- Pt4S3O (I-42m): rSCAN (remark: doubtful: it includes the strain energy of another functional's geometry) enthalpy of mixing ΔH_mix from the P42/mmc end members PtS and PtO 17.91 meV/atom